reduced-density amorphous InGaZnO4 (ρ = 5.53 g cm⁻³), O atom (bonded to 1 In and 2 Zn; 3.31 Å from the defect) at an O vacancy (charge +2; the missing O was bonded to 2 Ga and 2 Zn; nearest metals Zn at 2.1 Å, Ga at 2.3 Å, Ga at 2.4 Å, Zn at 2.4 Å and Ga at 2.9 Å) by LAK on r²SCAN geometries (remark: such values missed their lab check; a learned potential made the glass) -> quadrupole coupling C_Q of ¹⁷O 4.87 MHz